{"compound": "In₂PAs", "space_group": "I4̄2d", "method": "MACE-MPA-0 (machine-learned potential)", "shear modulus (Hill average) [GPa]": 25.22, "Young's modulus (Hill average) [GPa]": 66.61, "elastic constant C11 [GPa]": 81.92, "elastic constant C12 [GPa]": 51.84, "elastic constant C13 [GPa]": 52.00, "elastic constant C33 [GPa]": 81.66}